## bare Ir(111) versus amorphous HfO2 with 6.7 OH per nm², initial uptake of MoO2Cl2 with no inhibitor, precursor at 10 Pa
transition-state theory on optB88-vdW//r²SCAN+rVV10 (no better than guessing on published processes) results
remark: r2SCAN+rVV10 missed its lab check on sticking probabilities; first steps on ideal surfaces, not a film's selectivity; one patch of a glass that a learned potential made; this approach missed its lab check on selectivity; uptake on Ir(111) may be too high
base-10 logarithm of the uptake rate on Ir(111) relative to HfO$_{2}$ at 250 °C: -0.3